Relaxed structures from a DFT study of Fe on Ga's site next to interstitial Be in GaN (P63mc)

They can include metastable forms, forms that only their symmetry keeps from distorting, and reference structures, such as a clean host or a free molecule. Many lattices were held, and may come from another functional. Learned potentials proposed many of the starting structures, and made any amorphous part.

A supercell with the defect (1 Be, 1 Fe, 35 Ga and 36 N atoms, charge +1, net moment 4 μB), relaxed in r2SCAN:
73
Lattice="-7.9599 2.7574 5.1846 7.9599 -2.7574 5.1846 4.7759 8.2721 5.1846" pbc="T T T"
N 0.021 1.75 1.942
Ga -1.609 0.909 2.601
Ga 1.619 0.861 2.596
N 6.373 -1.835 4.547
N -1.589 0.921 4.549
N 1.598 0.902 4.544
N 4.756 0.913 4.543
N -3.168 3.684 4.532
N 3.153 3.679 4.524
N -0.004 3.647 4.589
Ga 6.348 1.818 5.11
Ga 4.778 -0.926 5.181
Ga -3.174 1.845 5.185
Ga 0.01 1.8 5.215
Ga 3.173 1.842 5.181
Ga -1.597 4.584 5.223
Ga 1.586 4.593 5.204
Ga 4.755 4.604 5.164
Ga 3.213 7.368 5.217
Be 7.834 2.822 7.013
N 4.799 -0.878 7.135
N -3.201 1.814 7.139
N 3.209 1.853 7.132
N 6.51 1.859 7.104
N 8.009 4.453 7.105
N -4.8 4.611 7.128
N 1.556 4.598 7.143
N 4.65 4.659 7.082
N 6.386 7.304 7.134
N 0.022 1.832 7.151
N -1.616 4.578 7.168
N -0.002 7.369 7.171
N 3.171 7.369 7.151
Ga -1.576 0.949 7.784
Ga 1.622 0.915 7.777
Ga 4.823 0.975 7.764
Ga -3.214 3.665 7.774
Ga -0.013 3.669 7.77
Ga 3.15 3.688 7.772
Ga -4.822 6.443 7.775
Ga -1.615 6.437 7.76
Ga 1.59 6.434 7.768
Ga 4.759 6.447 7.778
Ga 7.954 6.354 7.765
Ga 0.028 9.217 7.775
Ga 7.953 0.72 7.874
Ga 9.716 3.775 7.875
Fe 6.109 3.823 7.997
N 1.606 0.913 9.726
N 0 3.662 9.719
N 3.18 3.68 9.74
N -1.603 6.435 9.72
N 1.604 6.434 9.718
N 4.779 6.432 9.732
N 7.974 6.408 9.715
N -3.175 9.205 9.726
N 0.012 9.204 9.729
N 9.574 3.686 9.776
N 6.365 3.676 9.89
Ga 1.589 4.592 10.314
Ga 0.006 7.371 10.294
Ga 0.013 1.824 10.356
Ga 3.19 1.835 10.358
Ga 4.753 4.612 10.414
Ga 7.967 4.598 10.411
Ga 6.383 7.335 10.36
Ga 3.192 7.356 10.357
Ga -1.583 10.107 10.37
N 1.422 4.688 12.32
N 3.253 7.389 12.311
N 6.399 7.356 12.311
N 4.721 4.614 12.354
Ga 4.822 6.454 12.971

A supercell with the defect (1 Be, 1 Fe, 35 Ga and 36 N atoms, charge +1, net moment 4 μB), relaxed in HSE06:
73
Lattice="-7.9599 2.7574 5.1846 7.9599 -2.7574 5.1846 4.7759 8.2721 5.1846" pbc="T T T"
N 0.02 1.754 1.946
Ga -1.608 0.909 2.601
Ga 1.617 0.863 2.596
N 6.372 -1.835 4.547
N 1.598 0.904 4.545
N 4.756 0.912 4.545
N -3.167 3.686 4.532
N 3.153 3.679 4.524
N -1.59 0.92 4.551
N -0.005 3.647 4.589
Ga 6.349 1.818 5.107
Ga 4.776 -0.927 5.179
Ga -3.174 1.845 5.183
Ga 0.009 1.8 5.214
Ga 3.173 1.842 5.182
Ga -1.597 4.587 5.225
Ga 1.585 4.592 5.203
Ga 4.754 4.608 5.166
Ga 3.212 7.368 5.217
Be 7.849 2.814 6.995
N 4.799 -0.881 7.135
N -3.198 1.815 7.139
N 3.21 1.854 7.134
N 6.515 1.854 7.103
N 8.017 4.452 7.103
N -4.799 4.609 7.129
N 1.552 4.598 7.143
N 4.639 4.667 7.08
N 6.385 7.304 7.136
N 0.021 1.83 7.15
N -1.616 4.577 7.171
N -0.001 7.369 7.173
N 3.17 7.372 7.15
Ga -1.574 0.947 7.784
Ga 1.621 0.917 7.777
Ga 4.819 0.966 7.763
Ga -3.212 3.664 7.775
Ga -0.014 3.667 7.769
Ga 3.148 3.692 7.769
Ga -4.814 6.439 7.778
Ga -1.613 6.437 7.76
Ga 1.59 6.434 7.766
Ga 4.754 6.448 7.777
Ga 7.957 6.363 7.765
Ga 0.025 9.216 7.775
Ga 7.954 0.722 7.876
Ga 9.715 3.773 7.876
Fe 6.118 3.82 7.986
N 1.605 0.915 9.728
N 0 3.661 9.719
N 3.18 3.681 9.741
N -1.603 6.436 9.723
N 1.604 6.432 9.716
N 4.779 6.432 9.734
N 7.972 6.407 9.716
N -3.175 9.208 9.727
N 0.012 9.205 9.731
N 9.574 3.686 9.776
N 6.364 3.677 9.901
Ga 1.589 4.591 10.308
Ga 0.007 7.371 10.289
Ga 0.011 1.824 10.357
Ga 3.19 1.837 10.357
Ga 4.756 4.611 10.417
Ga 7.964 4.596 10.412
Ga 6.381 7.336 10.36
Ga 3.191 7.354 10.359
Ga -1.584 10.108 10.37
N 1.421 4.687 12.318
N 3.25 7.387 12.314
N 6.398 7.356 12.313
N 4.722 4.615 12.358
Ga 4.82 6.455 12.972

A supercell with the defect (1 Be, 1 Fe, 35 Ga and 36 N atoms, charge +1, net moment 4 μB), relaxed in PBEsol:
73
Lattice="-7.9599 2.7574 5.1846 7.9599 -2.7574 5.1846 4.7759 8.2721 5.1846" pbc="T T T"
N 0.019 1.752 1.942
Ga -1.609 0.907 2.601
Ga 1.618 0.864 2.597
N 6.372 -1.836 4.547
N -1.589 0.921 4.55
N 1.598 0.903 4.544
N 4.756 0.914 4.542
N -3.17 3.683 4.533
N 3.156 3.68 4.526
N -0.003 3.648 4.589
Ga 6.348 1.819 5.11
Ga 4.778 -0.925 5.182
Ga -3.176 1.844 5.185
Ga 0.008 1.8 5.215
Ga 3.173 1.841 5.181
Ga -1.598 4.583 5.219
Ga 1.587 4.593 5.203
Ga 4.759 4.602 5.168
Ga 3.214 7.367 5.218
Be 7.828 2.825 7.006
N 4.798 -0.88 7.136
N -3.202 1.816 7.139
N 3.205 1.851 7.131
N 6.495 1.86 7.108
N 7.999 4.465 7.109
N -4.8 4.612 7.129
N 1.563 4.596 7.143
N 4.673 4.646 7.09
N 6.385 7.309 7.133
N 0.02 1.832 7.15
N -1.613 4.579 7.164
N -0.002 7.367 7.167
N 3.176 7.364 7.151
Ga 1.619 0.915 7.777
Ga -1.577 0.95 7.785
Ga 4.818 0.975 7.766
Ga -3.212 3.666 7.774
Ga -0.01 3.67 7.769
Ga 3.159 3.684 7.775
Ga -4.819 6.444 7.776
Ga -1.614 6.438 7.759
Ga 1.592 6.433 7.767
Ga 4.767 6.441 7.781
Ga 7.95 6.36 7.767
Ga 0.026 9.216 7.774
Ga 7.949 0.723 7.875
Ga 9.711 3.778 7.876
Fe 6.126 3.813 7.997
N 1.605 0.913 9.727
N -0.001 3.662 9.718
N 3.177 3.681 9.742
N -1.601 6.435 9.718
N 1.603 6.435 9.717
N 4.779 6.434 9.734
N 7.974 6.411 9.717
N -3.175 9.202 9.728
N 0.011 9.204 9.728
N 9.574 3.687 9.776
N 6.367 3.675 9.875
Ga 1.585 4.593 10.316
Ga 0.005 7.37 10.294
Ga 0.011 1.824 10.357
Ga 3.188 1.836 10.359
Ga 4.754 4.61 10.405
Ga 7.967 4.599 10.406
Ga 6.381 7.335 10.362
Ga 3.191 7.355 10.359
Ga -1.584 10.107 10.369
N 4.723 4.613 12.349
N 1.421 4.689 12.321
N 3.251 7.389 12.312
N 6.397 7.355 12.313
Ga 4.82 6.452 12.972

A supercell with the defect (1 Be, 1 Fe, 35 Ga and 36 N atoms, charge +1, net moment 4 μB), relaxed in RPBE:
73
Lattice="-7.9599 2.7574 5.1846 7.9599 -2.7574 5.1846 4.7759 8.2721 5.1846" pbc="T T T"
N 0.02 1.748 1.94
Ga -1.61 0.908 2.602
Ga 1.62 0.861 2.596
N 6.372 -1.836 4.547
N -1.589 0.922 4.55
N 1.598 0.902 4.544
N 4.755 0.914 4.543
N -3.169 3.683 4.532
N 3.154 3.68 4.522
N -0.003 3.647 4.592
Ga 6.348 1.82 5.111
Ga 4.778 -0.925 5.182
Ga -3.175 1.844 5.186
Ga 0.009 1.798 5.217
Ga 3.172 1.843 5.181
Ga -1.597 4.581 5.221
Ga 1.587 4.593 5.204
Ga 4.758 4.602 5.161
Ga 3.215 7.368 5.219
Be 7.834 2.822 7.006
N 4.8 -0.875 7.136
N -3.204 1.815 7.14
N 3.207 1.853 7.131
N 6.501 1.863 7.108
N 8 4.458 7.109
N -4.801 4.613 7.128
N 1.559 4.597 7.144
N 4.663 4.651 7.081
N 6.387 7.305 7.133
N 0.022 1.832 7.152
N -1.616 4.578 7.167
N -0.002 7.369 7.17
N 3.174 7.366 7.153
Ga 1.622 0.915 7.777
Ga -1.578 0.952 7.785
Ga 4.822 0.979 7.764
Ga -3.216 3.666 7.774
Ga -0.013 3.669 7.77
Ga 3.156 3.686 7.775
Ga -4.826 6.447 7.773
Ga -1.616 6.438 7.757
Ga 1.591 6.433 7.767
Ga 4.765 6.442 7.779
Ga 7.95 6.353 7.766
Ga 0.029 9.218 7.775
Ga 7.95 0.718 7.877
Ga 9.716 3.779 7.878
Fe 6.118 3.817 7.999
N 1.606 0.913 9.726
N -0.001 3.661 9.72
N 3.179 3.68 9.742
N -1.602 6.435 9.718
N 1.604 6.434 9.719
N 4.78 6.433 9.733
N 7.975 6.41 9.715
N -3.174 9.204 9.726
N 0.012 9.204 9.729
N 9.575 3.686 9.778
N 6.37 3.673 9.885
Ga 1.586 4.593 10.317
Ga 0.004 7.37 10.294
Ga 0.012 1.824 10.355
Ga 3.19 1.835 10.358
Ga 4.755 4.611 10.408
Ga 7.97 4.599 10.409
Ga 6.383 7.334 10.36
Ga 3.191 7.355 10.357
Ga -1.584 10.107 10.369
N 1.42 4.689 12.322
N 3.254 7.392 12.309
N 6.4 7.356 12.311
N 4.719 4.614 12.351
Ga 4.822 6.454 12.97
